Computed values

cesium manganese chloride (Cs$_2$MnCl$_6$) [Fm$\bar{3}$m], (110) surface plane, 10.7 Å slab; WC (remark: doubtful: it includes the strain energy of another functional's geometry); surface energy: 0.14 J/m²
ZrTiNbN3 [I4mm], neutral Nb-on-Zr antisite, 30-atom cell, from the pure elements; DFT (PBEsol); formation energy: 1.31 eV